First-principles data

ωB97M-V//ωB97X-D3(BJ) predicts that the gas-phase dissociative electron attachment e⁻ + MoO2Cl2(NMe3) → MoOCl2(NMe3)⁻ + O (remark: not checked against measurements; far from the other functionals) has a minimum energy thermochemically required for the reaction at 0 K of 4.07 eV.
r2SCAN+rVV10 on rev-vdW-DF2 geometries predicts that an ordered monolayer of the alkene C8H7F9 (Si-H* + R-CH=CH2 → Si-CH2CH2R*, R = 1H,1H,2H,2H-perfluorohexyl) on Si(100)-(2×1):H with one H per dimer Si (2.26 molecules per nm², 2 per cell) (remark: this kind of calculation missed its lab check; such changes were mostly too negative) has a surface-dipole contribution to the work function change on coating (vacuum-level step, no band bending) of 0.45 eV.
r2SCAN+rVV10 gives a free-standing (110) film of 6 cation layers cut from tetragonal (P42/nmc) Hf0.5Zr0.5O2 (indexed on a 3.6 × 3.6 × 5.2 Å cell, Hf and Zr in alternate planes, with 2 × (O added as a peroxide) on each face per 26 Å² cell) (remark: not checked against measurements; it may have no barrier to the lower form; only metastable) a mid-film cation–anion polar displacement (in-plane magnitude) of 0.063 Å and a magnitude of the out-of-plane cation off-centering relative to the anions at the slab center of 0.000 Å.
ωB97X-D3(BJ) gives gaseous Al(OAc)3⁻ (doublet, rearranged, anion of: tris(acetato)aluminium) (remark: the ion is at best metastable) a distance between the closest pair of aluminum and oxygen atoms of 1.774 Å.
ωB97M-V/SMD//B3LYP-D4 predicts that the aqueous Si(OSiH3)2(OCH3)-OSiH3 + OH⁻ reaction (Si–O cleavage, SiO2 cluster model) (3 further explicit waters, etchant at 1 mol/L, associative path) (remark: this method missed its lab check; the change with temperature is unreliable) has a Gibbs energy of activation at 80 °C taken as the largest increase from the reactants or any preceding minimum of 64.6 kJ/mol and a log10 of the Eyring rate constant per bond (s⁻¹) at 80 °C and 1 M etchant of 3.3.
rev-vdW-DF2 gives the reaction SiH(CH3)3* → Si(CH3)3* + H* on Mo(110) (remark: not checked against measurements) a surface reaction energy ΔE, each adsorbate in its own cell of -1.48 eV.
r2SCAN+rVV10//rev-vdW-DF2 gives the reaction 1/2 [RuF5]2(g) + 5 Al(CH3)3(g) → Ru(s) + 5 Al(CH3)2F(g) + 5 CH3(g) (remark: this method missed its lab check, putting depositions too far uphill) an electronic energy change of the reaction, ΔE of -2.09 eV, a ΔrG at 200 °C, pi = 1 bar for every gas of -5.72 eV, a ΔrG at 300 °C, pi = 1 bar for every gas of -6.38 eV and a ΔrG at 400 °C, pi = 1 bar for every gas of -7.04 eV.
hybrid DFT (HSE06) predicts that polar orthorhombic (Pca21) ZrO2 with Al on 6.25% of the cation sites, Y on 6.25% of the cation sites and compensating vacancies on 3.12% of the O sites (stress-free, one quasi-random Zr28Al2Y2O62 cell) (remark: not checked against measurements; a more distorted form of the stress-free polar phase is lower) has a VRH bulk modulus of 179 GPa and a shear modulus (Voigt–Reuss–Hill average) of 82 GPa.